crystal  space group  system  functional  result
tetragonal Ru2TiSb  P4/mmm  -  DFT-PBEsol  density of states within about 0.2 eV of the Fermi energy 0.598 states/eV per atom; mean carrier speed at the Fermi energy 3.333 10⁵ m/s; isotropic shear modulus μ (Hill approximation) 86.86 GPa; modulus of elasticity (Hill average) 230.3 GPa; second-order elastic constant C11 315.4 GPa; second-order elastic constant C12 171.4 GPa
hexagonal Zn5Au  P-62m  at 5 gigapascals  DFT-r2SCAN  lattice parameter a 4.721 angstrom; lattice parameter c 4.330 angstrom; density 10.41 g/cc; average nearest-neighbor distance 2.670 angstrom; shortest bond length from Au to its first coordination sphere 2.704 angstrom; longest Au–X distance (X = first-shell neighbor) 2.726 angstrom